{"formula": "Ba3ErRu2O9", "sg": "P63/mmc", "xc": "r²SCAN and HSE06", "highest polar longitudinal frequency [cm-1]": 733}
{"formula": "FeCrO3", "sg": "R-3", "xc": "r²SCAN+U and HSE06", "highest polar longitudinal frequency [cm-1]": 702}